Calculated properties

- In5GaP3As3 in P3m1, trigonal: DFT (LDA) unit-cell edge length a 4.134 angstrom, unit-cell edge length c 20.31 angstrom